DFT results

## tetragonal SnO$_{2}$ (P42/mnm) doped with 8.6×10²⁰ cm⁻³ F (1.56% of the O sites), periodic array of neutral dopants, at the undoped r2SCAN lattice, no spin-orbit coupling
LAK on r2SCAN geometries results
remark: not checked against measurements
ε$_{F}$ − ε$_{c}$ for rigid undoped-host bands at matched electron concentration: 1.074 eV
Fermi-level DOS of the undoped crystal in the rigid-band approximation (RBA) at the same electron density n: 1.5e+21 per eV per cm³

## tetragonal SnO$_{2}$ (P42/mnm) doped with 8.6×10²⁰ cm⁻³ Sb (3.12% of the Sn sites), periodic array of neutral dopants, at the undoped r2SCAN lattice, no spin-orbit coupling
LAK on r2SCAN geometries results
remark: not checked against measurements
ε$_{F}$ − ε$_{c}$ for rigid undoped-host bands at matched electron concentration: 1.074 eV
Fermi-level DOS of the undoped crystal in the rigid-band approximation (RBA) at the same electron density n: 1.5e+21 per eV per cm³

## heavily doped β-Ga$_{2}$O$_{3}$ (C2/m) in which F occupies 1.11% of the O positions (N_F = 6.3×10²⁰ cm⁻³), periodic array of neutral dopants, site beside 3 Ga (1 of them tetrahedral), at the undoped r2SCAN lattice, site symmetry m, no spin-orbit coupling
r2SCAN meta-GGA results
remark: not checked against measurements; another form is close in energy, and other methods may prefer it
ε$_{F}$ − ε$_{c}$ for rigid undoped-host bands at matched electron concentration: 0.838 eV
Fermi-level DOS of the undoped crystal in the rigid-band approximation (RBA) at the same electron density n: 1.4e+21 per eV per cm³

## hexagonal ZnO (P63mc) in which Ga substitutes for 1.39% of the Zn (dopant concentration 5.9×10²⁰ cm⁻³), periodic array of neutral dopants, at the undoped r2SCAN lattice, no spin-orbit coupling
LAK on r2SCAN geometries results
remark: not checked against measurements
ε$_{F}$ − ε$_{c}$ for rigid undoped-host bands at matched electron concentration: 0.835 eV
Fermi-level DOS of the undoped crystal in the rigid-band approximation (RBA) at the same electron density n: 1.4e+21 per eV per cm³